DFT results

Formula, Symmetry, Method, Remark, Directional harmonic mean hole mass ⟨1/mh*⟩⁻¹ [m0]
cesium rubidium gold iodide Cs2Rb2AuI3, Cmmm, PBEsol, doubtful, 1.770
ordered PtSe0.25S0.75, I-42m, r2SCAN, doubtful, 0.492